Within transition-state theory on HSE06-D3(BJ)//r²SCAN+rVV10, the reaction SiH3* → SiH* + H2(g) (elimination from an adsorbed fragment; the group's H leaves with one of its own H atoms) at the two atoms of one dimer (Si-SiH3 and Si-H) on hydrogen-passivated (2×1) reconstruction of the silicon (001) surface, outside the reaction site (surface cell area 2.36 nm²) (remark: not checked against measurements) is found to have a log10 of the rate constant in s⁻¹ at 400 °C of -2.2, a log10 of the rate constant in s⁻¹ at 600 °C of 1.4, a log10 of the rate constant in s⁻¹ at 800 °C of 3.6 and a log10 of the rate constant in s⁻¹ at 1000 °C of 5.1.

The reaction O-H* + SiH2(NHtBu)2 → O-SiH(NHtBu)2* + H2 (first ligand exchange) on SiO2 (amorphous, OH coverage 4.1 nm⁻²) (1.45 nm² surface cell) was studied in transition-state theory on HSE06-D3(BJ)//r²SCAN+rVV10 (remark: r2SCAN+rVV10 missed its lab check on barriers; one patch of a glass that a learned potential made), where its base-10 log of the elementary-step rate constant, in s⁻¹, from the adsorbed initial state at 100 °C equals -10.5, its base-10 log of the elementary-step rate constant, in s⁻¹, from the adsorbed initial state at 200 °C equals -5.7, its base-10 log of the elementary-step rate constant, in s⁻¹, from the adsorbed initial state at 300 °C equals -2.6 and its base-10 log of the elementary-step rate constant, in s⁻¹, from the adsorbed initial state at 400 °C equals -0.5.